Calculated properties

[derived from HSE06 under pressure (with r2SCAN's cells and pressures)] K2ZnSi in Cmcm, no. 63: magnitude of the band gap volume deformation potential (HSE06) = 0.71 eV